Simulation summary

According to LAK with a full core hole on r²SCAN geometries, an O atom (neighbours Ga at 1.90 Å (which has 4 O), Ga at 1.95 Å (4 O), Zn at 2.09 Å (4 O), In at 2.31 Å (4 O); 2.86 Å from the defect) at an O vacancy (charge +2; the missing O was bonded to 1 In and 2 Ga; nearest metals In at 2.1 Å, Ga at 2.6 Å, Ga at 2.6 Å, In at 3.3 Å and Zn at 3.4 Å) in low-density a-InGaZnO4 (ρ = 5.53 g/cm³) (broadening of 1 eV, energy axis shifted so the ZnO peak matches experiment) (remark: such values missed their lab check; a learned potential made the glass) has an O K-edge onset energy (σ = 0.25 Mb) of 532.68 eV, a normalized first moment of the O K-edge XAS spectrum over 528–548 eV of 538.56 eV, a location of the 1st of 2 maxima in the O K-edge absorption cross-section of 534.0 eV and an energy of the 2nd of 2 peaks in the O K-edge XANES of 543.0 eV.
According to PBEsol on HSE06 geometries, the P–Mg complex (PSi–MgSi) in 4H-carborundum (4H polytype, charge 0, spin 1/2, on the quasi-cubic site of Si and the quasi-cubic site of Si, about C1 symmetry, nucleus: Si with 4 C at 1.85 to 1.89 Å, 1.85 Å from the atom with the most spin) has a Voronoi spin population of the atom of 0.005 electrons.
According to PBEsol, N diffusion along the coincidence interface of Ru(0001) with Ta-terminated WC-type TaN(0001) (matched at 16:13 surface cells, rotated by 13.9°, TaN strained by 2.2% and 2.2%) (remark: the same calculation in r2SCAN missed its lab check; an idealized interface) has a ΔE_sub of N relative to the most stable N state there of 2.41 eV and a ΔE(N_i) relative to the most stable N state there of 0.00 eV.
According to optB88-vdW//rev-vdW-DF2, Al(CH3)3 adsorbed on Al-terminated γ-TiAl(110) precovered with 8.8 CH3 per nm² (in-plane cell area 1.37 nm²) (remark: the same calculation in rev-vdW-DF2 missed its lab check on clean surfaces; the surface itself rearranges; an adsorbed state may be short-lived; it may split as it lands; the layer has a lower arrangement that the search missed; the search may have missed a lower arrangement of the layer; may include a further rebuilding of the surface; the layer is metastable; it binds differently on the clean surface) has a shift in adsorption energy vs. the clean surface (positive if weaker) of 0.31 eV.
At the LAK on r²SCAN geometries level, a Ga atom (bonded to 5 O at 1.91 to 1.99 Å) in amorphous oxide with a metal composition of In:Ga:Zn = 4:1:1 (pristine, quenched model 5) (remark: such values missed their lab check; a learned potential made the glass) shows a nuclear quadrupole coupling constant C_Q of ⁷¹Ga of 9.8 MHz.
At the r2SCAN level, a Ga atom (neighbours O at 1.82, 1.85, 1.89 and 1.92 Å; nearest metal Zn at 2.63 Å; 2.88 Å from the defect) at interstitial H (charge +1; as a hydroxyl; nearest metals Ga at 2.4 Å, Ga at 2.4 Å, Ga at 2.6 Å, Ga at 2.9 Å and Ga at 2.9 Å) in a-Ga-Zn-O (cation ratio Ga:Zn = 2:1) (remark: such values missed their lab check; a learned potential made the glass; includes a lasting rearrangement of the glass; the sign means little, as η is near 1) shows a nuclear quadrupole coupling constant C_Q of ⁷¹Ga of -23.9 MHz and an asymmetry parameter η of the electric field gradient tensor of 0.99.
According to TASK, O vacancy near the amorphous ZrO2/amorphous SiO2 interface (d = 0.6 Å from interface 2 into a-ZrO2, first shell 1 Si / 2 Zr) (remark: one site in one model; the glass itself may hold the carrier; the defect moves or rebonds away from this site; includes a wider rearrangement of the stack; a lower structure may be missing; the same calculation in HSE06 missed its lab check) has a Fermi level above the amorphous ZrO2 VBM at which charge states +2 and 0 have equal formation energy of 4.16 eV.
At the r2SCAN level, an O atom (bonded to 3 In; to 4 In without the defect; 2.77 Å from the defect) at interstitial H (charge -1; as a hydroxyl; nearest metals In at 2.5 Å, In at 2.7 Å, In at 2.8 Å, In at 2.9 Å and In at 2.9 Å) in amorphous In2O3 (remark: not checked against measurements; a learned potential made the glass; it may ionize in a larger cell; metals trap two of the electrons, and in HSE06 such forms are almost never as stable as charge +1; includes a lasting rearrangement of the glass; without the cell's charged background, about 0.2 eV higher per unit of positive charge; with the core hole its sign may differ) shows an initial-state contribution to the O 1s binding energy shift from the average over O atoms in the defect-free film of -0.29 eV and an initial-state ΔBE(O 1s) vs. the same atom without the defect of -0.14 eV.
At the G0W0@ωB97X-D3(BJ)//ωB97X-D3(BJ) level, gaseous RhCp(PF3) (name: (cyclopentadienyl)(trifluorophosphine)rhodium) (remark: not checked against measurements; a ground state's spin is unsure) shows a negative of the energy of occupied level 7 relative to vacuum, counted from the highest, degenerate levels grouped of 12.6 eV, a negative of the energy of occupied level 8 relative to vacuum, counted from the highest, degenerate levels grouped of 13.5 eV, a negative of the energy of occupied level 9 relative to vacuum, counted from the highest, degenerate levels grouped of 14.0 eV, a negative of the energy of occupied level 10 relative to vacuum, counted from the highest, degenerate levels grouped of 14.5 eV, a negative of the energy of occupied level 11 relative to vacuum, counted from the highest, degenerate levels grouped of 15.2 eV and a negative of the energy of occupied level 12 relative to vacuum, counted from the highest, degenerate levels grouped of 15.7 eV.
At the r2SCAN level, atomic Y incorporated interstitially in silicon-rich a-SiN:H ([H] = 13 at.%) (in the +3 charge state, mean over the most stable site of each cell) (remark: this method missed its lab check; the glass is a bond-switching model) shows a minimum interatomic distance to Y of 2.32 Å.
At the r²SCAN-D4/SMD//B3LYP-D4 level, the Si-H bond of Si(SiH3)F2-H, a model cluster for silicon, oxidized by aqueous H2O2 in the presence of NH3 (extra explicit H2O: 3, etchant: 1 M and preassociated, oxidation: multistep) (remark: this method missed its lab check; the change with temperature is unreliable) shows a base-10 logarithm of the per-bond Eyring rate in s⁻¹ at 80 °C and a pre-associated etchant concentration of 1 mol L⁻¹ of 6.1.
According to r2SCAN, an extra Cl atom in amorphous Ru37Ta37N26 (in one cell, at the most stable site, with nearby atoms Ru 2.40, Ta 2.47, Ru 2.55, Ta 2.76, Ta 2.86, Ta 3.07, Ta 3.13 Å away) (remark: a most stable site has a host atom moved to another place, and a lower one may have been missed; a learned potential made the glass) has a Bader charge on Cl of -0.71 e, an estimated chlorine partial volume v_Cl of 20.6 Å3 and a Δr_max over all host atoms (found for Ru) of 1.91 Å.
At the HSE06 on r²SCAN+rVV10 geometries level, non-polar orthorhombic (Pbcn) HfO2 with N on 3.12% of the anion sites and compensating vacancies on 1.56% of the O sites (lattice-matched to the (001) plane of the polar phase at -2% biaxial strain, in its own lowest-energy orientation, Hf32O61N2 supercell) (remark: not checked against measurements) shows a ΔE_HOMO relative to the polar Pca2_1 film, aligned at the anions of 0.12 eV and a ΔE_C relative to the polar Pca21 film (aligned at the anions) of -0.20 eV.
At the RPBE//r²SCAN+rVV10 level, the ligand transfer F* + SiCl(CH3)3 → Cl* + SiF(CH3)3, which hands Cl to a top Zr atom (originally bonded to 5 F and 3 O) on F-terminated m-ZrO2(-111) (18.0 F nm⁻²) (surface area of 1.33 nm² per cell) (remark: r2SCAN+rVV10 missed its lab check on barriers; a lower path may exist; the starting site has a lower form; the surface is metastable, as it has a lower form) shows a ΔE‡ relative to the adsorbed state of 1.27 eV, an energy of the transition state relative to the isolated reactants of 1.66 eV and a transition-state energy relative to the adsorbed products of 0.74 eV.
According to rev-vdW-DF2//r²SCAN+rVV10, the etch step (*NH)Si(CH3)3 + HF(g) → *NH2 + SiF(CH3)3(g) (HF breaking the last Si-N back bond) on hydroxylated (101) face of α-cristobalite (SiO2) bearing 4.9 Q³ silanols per nm² (simulation cell of 1.63 nm²) (remark: r2SCAN+rVV10 missed its lab check on barriers; a higher saddle may lie on the way; the saddle covers only a later part of the step) has an intrinsic activation barrier (referenced to the adsorbed reactants) of 0.62 eV, an E(TS) − E(separated reactants) of -0.22 eV and an overall energy barrier (largest increase from any state to a subsequent one, including desorption) of 0.62 eV.
At the rev-vdW-DF2 level, HfCpCl3 adsorbed on Si-terminated HfSi(210) (axes b < c < a) (remark: this method missed its lab check) shows an adsorption energy ΔE_ads (exothermic negative) of -2.38 eV and a formation energy w.r.t. Hf(s) + CH4(g) + HCl(g) + H2(g) of -1.95 eV.